First-principles data

Re-doped 2H-WSe₂ (P63/mmc) with 4.17% of W sites substituted (6.7×10²⁰ cm⁻³), bulk layered crystal, periodic array of neutral dopants, at the undoped r2SCAN+rVV10 lattice, site symmetry mm2, no spin-orbit coupling by r2SCAN on r2SCAN+rVV10 geometries (remark: not checked against measurements; another form is close in energy, and other methods may prefer it) => calculated mean energy of the majority-spin Re d level in the gap (above the valence band edge) 0.87 eV, calculated bottom of the majority-spin Re d level in the gap (above the valence band edge) 0.65 eV, calculated top of the majority-spin Re d level in the gap (above the valence band edge) 0.960 eV, filling of the majority-spin Re d level in the gap 97 %, share on Re of the majority-spin Re d level in the gap 32 %